## gaseous SiCl3(OCH2CF3), name: trichloro(2,2,2-trifluoroethoxy)silane
PBE0-D3(BJ)//ωB97X-D3(BJ) results
remark: not checked against measurements
vertical IP: 11.39 eV
adiabatic ionisation potential (AIP): 10.76 eV
adiabatic electron affinity: 0.80 eV
E(neutral) − E(anion) at the anion's equilibrium geometry: 2.97 eV

## amorphous SiO$_{2}$ with 4.1 OH/nm², (1-ethyl-1,4-cyclohexadiene)(ethylbenzene)ruthenium adsorbed, lateral cell area: 1.45 nm²
HSE06-D3(BJ)//r2SCAN+rVV10 results
remark: not checked against measurements; one patch of a glass that a learned potential made; the reference surface relaxed to a lower form; the slab has a lower form
molecular adsorption energy (negative if bound): -1.35 eV

## NbS (space group P-6m2), r2SCAN structure
DFT-PBEsol results
(ρ₀λ)_a, constant mean free path: 9.53 ×10⁻¹⁶ Ω m²
(ρ₀λ)_c, constant mean free path: 6.18 ×10⁻¹⁶ Ω m²
ρλ (constant λ, from direction-averaged σ): 8.07 ×10⁻¹⁶ Ω m²

## anatase TiO$_{2}$:La,H (2 La replacing Ti, 2 interstitial H, 8-formula-unit cell), lowest-energy configuration in the search, zero-stress geometry, symmetry P$\bar{1}$, a ≤ b along the parent anatase axes, single-domain crystal at constant strain, 0 K
DFT (LDA) results
remark: the same calculation in r2SCAN+rVV10 missed its lab check; the anatase cell is partly reconstructed
orientationally averaged static dielectric constant: 22.3
static ε$_{r}$ (E ∥ a): 25.3
static relative permittivity along the b axis: 25.4
zero-frequency relative permittivity for E ∥ c: 16.2

## neutral Mo atom interacting with a neutral Cs atom in vacuum, energies in the center-of-mass system, collision at zero impact parameter, lowest state found
scalar-relativistic PBE0 results
remark: not checked against measurements
minimum interatomic separation R$_{min}$ in a collision at 1000 eV: 0.714 Å
minimum interatomic separation R$_{min}$ in a collision at 3000 eV: 0.512 Å

## diamond-cubic Ge (space group Fd$\bar{3}$m), P–vacancy pair (E center) (P$_{\mathrm{Ge}}$–V$_{\mathrm{Ge}}$), at the measured lattice, charge -1, atom: Ge with 1 P at 2.38 Å and 3 Ge at 2.45 to 2.48 Å, 2.4 Å from the defect
DFT-r2SCAN results
remark: the ground state's spin is unsure
Ge Bader charge q (ground state): 0.16 e
defect-induced change in the Bader charge on germanium: 0.16 e

## NH$_{3}$ on Ru(10$\bar{1}$5) with 8.9 preadsorbed O atoms per nm², simulation cell of 1.35 nm² in the surface plane
rev-vdW-DF2 results
remark: this method missed its lab check on clean surfaces; the layer rearranges into a higher form than its reference, and a lower one may exist; the search may have missed a lower arrangement of the layer
chemisorption or physisorption energy (negative if bound): -1.60 eV
change in adsorbate binding energy from the clean surface (positive = weakened, negative = strengthened): -0.25 eV

## SiH$_{3}$OC(CH$_{3}$)(CHC(CH$_{3}$)(O)) adsorbed at the Co/Si-terminated (100) face of CoSi
r2SCAN+rVV10//rev-vdW-DF2 results
remark: the same calculation in rev-vdW-DF2 missed its lab check; a lower, chelated state may have been missed; the slab's lower magnetic state isn't used
chemisorption or physisorption energy (negative if bound): -3.30 eV
E$_{form}$ using CH$_{4}$, H$_{2}$O, SiH$_{4}$ and H$_{2}$ gases as references: 2.53 eV

## rutile TiO2, (111) film strained 50% of the way to the lattice of RuO2, space group C2/m
DFT-PBEsol results
remark: not checked against measurements
total-energy difference (strained minus stress-free cell): 6.8 meV per formula unit
in-plane stress (σ$_{xx}$ + σ$_{yy}$)/2 (tensile positive): -2.3 GPa
basal-parameter misfit strain imposed on the film plane (+ tensile, − compressive): -1.38 %
film in-plane strain set through cell parameter c (positive in tension): 2.63 %

## gas-phase dissociative ionization e⁻ + SnEt2 → SnEt⁺ + C2H5 + 2 e⁻
B2GP-PLYP-D3(BJ)//ωB97X-D3(BJ) results
remark: not checked against measurements
0 K thermochemical threshold energy: 8.78 eV

## NH$_{2}$N on N/Ti-terminated TiN(100)
rev-vdW-DF2 results
remark: this method missed its lab check
formation energy referenced to gas-phase NH$_{3}$ and H$_{2}$: 1.89 eV

## gas-phase dissociative electron attachment e⁻ + Rh(acac)3 → Rh(acac)2⁻ + acac, acac: acetylacetonato
ωB97M-V//ωB97X-D3(BJ) results
remark: not checked against measurements
0 K thermochemical threshold energy: 1.41 eV